Simulation summary

Compound & Case & Functional & Remark & Result \\
\hline
(2×2)-O_hcp/Ru(0001) at θ_O = 0.25 & surface Ru atom (bonded to H, O and 9 Ru; 1.1 Å below the adsorbate-free surface's top heavy atom; one of 2 alike) beside reacted AlH3(NMe3) (split into C3H11AlN (on O and Ru) and H (on Ru)), coverage 0.99 per nm² & PBEsol ΔSCF on r2SCAN+rVV10 geometries & its lab check passed, but had no case like this; other products may be lower & core-level Ru 3d5/2 binding energy (from the Fermi level, calibrated to one measured line) 279.97 eV; core-level Ru 3d5/2 binding-energy shift (relative to the substrate's own line) -0.03 eV \\
bare RuAl (110) substrate & surface Ru atom (bonded to 6 Al and 4 Ru, and to O and C of the adsorbate; 0.1 Å above the adsorbate-free surface's top heavy atom; one of 2 alike) beside intact adsorbed CoCp(CO)2, coverage 1.00 per nm² & RPBE ΔSCF on r2SCAN+rVV10 geometries & its lab check passed, but had no case like this; its calibration, in a metal, may not carry over & core-level Ru 3d5/2 binding energy (from the Fermi level, calibrated to one measured line) 278.90 eV \\
gaseous tricarbonyl(1,3-cyclohexadiene)ruthenium (Ru(chd)(CO)3) & Ru atom (bonded to 7 C), isolated molecule & PBEsol ΔSCF on r2SCAN+rVV10 geometries & its lab check passed, but lacked some of these elements; its calibration, in a metal, may not carry over; less sure for a transition metal in a compound & core-level Ru 3d5/2 binding energy (from the vacuum level, calibrated to one measured line) 287.23 eV \\
dried amorphous SiO2 surface with strained, exposed Si and a free OH density of 1.4 nm⁻² & Ru atom (bonded to H and 10 C) of intact adsorbed (2,4-dimethylpentadienyl)(ethylcyclopentadienyl)ruthenium, coverage 0.69 per nm² & PBEsol ΔSCF on r2SCAN+rVV10 geometries & its lab check passed, but had no case like this; one small patch, and a learned potential made the glass; the surface is metastable, as it has a lower form; its calibration, in a metal, may not carry over; less sure for a transition metal in a compound & core-level Ru 3d5/2 binding energy (from the vacuum level of the adsorbate-free surface, calibrated to one measured line) 287.41 eV \\